{"compound": "Fe3Co4Si(114) surface", "space_group": "I4/mmm, No. 139", "method": "learned potential, on a structure that it relaxed and DFT didn't", "hydrogen adsorption energy predicted by a machine-learning interatomic potential on a structure optimised by the potential rather than by DFT [eV]": -0.67, "sulfur adsorption energy predicted by a machine-learning interatomic potential on a structure optimised by the potential rather than by DFT [eV]": -2.43, "E_ads(H) − E_ads(S) from an MLIP (MLIP-relaxed structure, no DFT relaxation) [eV]": 1.75}
{"compound": "MgZnSi2P4", "space_group": "I-4, No. 82", "method": "AFQMC on cohesion (with the RPA's size correction)", "cohesive energy from auxiliary-field quantum Monte Carlo [eV atom⁻¹]": 3.76, "relative correlation contribution to the cohesive energy [%]": 45}
{"compound": "BaYCuFeO5", "space_group": "P4mm, No. 99", "system": "element: Fe", "method": "PBEsol+U+V (U and V by linear response)", "highest PBEsol+U+V on-site magnetic moment [μB]": 3.62}
{"compound": "MgSbF5", "space_group": "P21/c, No. 14", "method": "the RPA on the volume (on r²SCAN's orbitals)", "V_RPA [Å³/atom]": 13.50}
{"compound": "ZrGe2", "space_group": "Cmcm", "system": "(001) surface", "method": "DFT (r2SCAN)", "surface energy γ [J/m2]": 1.21}
{"compound": "CaC5H2O4N2·H2O", "space_group": "P21/c, No. 14", "method": "DFT (r2SCAN)", "ΔEf [eV atom⁻¹]": -0.98}
{"compound": "TiCrC2(10-14) surface", "space_group": "R-3m, No. 166", "method": "DFT (r2SCAN)", "surface energy γ [J/m2]": 1.52}
{"compound": "magnesium tetraboride(100) surface", "space_group": "Pnma, No. 62", "method": "DFT (r2SCAN)", "surface energy γ [J/m2]": 1.90}
{"compound": "Cr3Te2S2", "space_group": "C2/m", "method": "DFT (r2SCAN)", "V/N [Å³/atom]": 21.6}
{"compound": "Cd2Sn2Sb3P(100) surface", "space_group": "C2, No. 5", "method": "r²SCAN+rVV10", "surface energy γ [J/m2]": 0.58}
{"compound": "CdSiP2", "space_group": "I-42d", "method": "the relaxation of a second structure type (r²SCAN)", "DFT band gap in the α-NaFeO2-type structure [eV]": 0.00}
{"compound": "SrMnSnS4", "space_group": "Fdd2, No. 43", "method": "hybrid DFT (HSE06)", "theoretical band-gap energy [eV]": 3.03}
{"compound": "Nd3Ni2Al5", "space_group": "P4/mbm", "system": "(310) surface, no spin", "method": "r²SCAN+rVV10", "surface energy γ [J/m2]": 1.52}
{"compound": "TiCoPt2", "space_group": "P4/mmm", "method": "DFT (r2SCAN)", "V/N [Å³/atom]": 14.0}
{"compound": "BaPd2In(101) surface", "space_group": "Pnma, No. 62", "method": "DFT (r2SCAN)", "work function φ [eV]": 2.40}
{"compound": "ZnAl2S4", "space_group": "Fd-3m", "method": "AFQMC on cohesion (with the RPA's size correction)", "cohesive energy from auxiliary-field quantum Monte Carlo [eV atom⁻¹]": 4.216, "relative correlation contribution to the cohesive energy [%]": 37}
{"compound": "cubic calcium hexafluorozirconate", "space_group": "Fm-3m, No. 225", "method": "hybrid DFT (HSE06)", "theoretical direct gap Eg^dir [eV]": 9.26}
{"compound": "K2SrTa2O7(001) surface", "space_group": "I4/mmm, No. 139", "method": "DFT (r2SCAN)", "ionization energy [eV]": 4.19}
{"compound": "ThCu5Hg", "space_group": "Pnma", "method": "DFT (r2SCAN)", "remark": "not an altermagnet", "current spin polarization P (maximized over direction) [%]": 0.00, "maximal altermagnetic spin-splitting energy [eV]": 0.00, "average altermagnetic (AM) splitting of opposite-spin bands [eV]": 0.000}
{"compound": "silicon triboride(120) surface", "space_group": "Imma, No. 74", "method": "DFT (r2SCAN)", "surface energy γ [J/m2]": 2.15}
{"compound": "Sc4PdZn3", "space_group": "P4/mmm, No. 123", "method": "revTPSS", "ΔEf [eV atom⁻¹]": -0.50}
{"compound": "Si3As4", "space_group": "I-42m, No. 121", "method": "hybrid DFT (HSE06)", "theoretical direct gap Eg^dir [eV]": 1.15}
{"compound": "MgV6O5F19", "space_group": "P1, No. 1", "method": "r²SCAN+U", "net magnetic moment μ [μ_B/atom]": 0.00}
{"compound": "CsTe4", "space_group": "P21/c", "method": "r²SCAN+rVV10", "net magnetic moment μ [μ_B/atom]": 0.00}